Simulation summary

Task: estimate the result of a mean-field microkinetic model on optB88-vdW//rev-vdW-DF2 (worse than guessing on published processes) for thermal ALD of TaSi2 on Si-terminated TaSi2(10-12) from TaH3Cp2, then SiH4 (doses: 10 Pa for 2 s then 100 Pa for 10 s, with 5 s purges) (remark: this model missed its lab check; the model has no sink for the precursor's carbon, so any that stays limits growth; saturation is unsure, as dense layers rebuild the surface; no growth of TaSi2, with solid SiC favoured; that may be false, as this functional puts deposition too far uphill).
Answer: net number of Si atoms deposited per unit area per cycle at 100 °C 0.00 atoms/nm², net number of Ta atoms deposited per unit area per cycle at 100 °C 0.00 atoms/nm², net number of Si atoms deposited per unit area per cycle at 200 °C 0.00 atoms/nm², net number of Ta atoms deposited per unit area per cycle at 200 °C 0.00 atoms/nm², net number of Si atoms deposited per unit area per cycle at 300 °C 0.00 atoms/nm² and net number of Ta atoms deposited per unit area per cycle at 300 °C 0.00 atoms/nm²

Task: estimate the RPBE//r²SCAN+rVV10 result for the reaction Zr* + 4 F* + 3 CH3COOH(g) → Zr vacancy + ZrF(CH3COO)3(g) + 3 HF(g) at a top Zr atom (originally bonded to 6 F) on (100)-oriented β-ZrF4 surface (cell area 1.54 nm²) (remark: r2SCAN+rVV10 missed its lab check on which materials etch).
Answer: energy change of the overall reaction per etched atom 1.70 eV